formula	space group	method	avg. distance from Rb to its 8 NNs [angstrom]
CsRbSr2Cl6	Cmmm	HSE06	3.704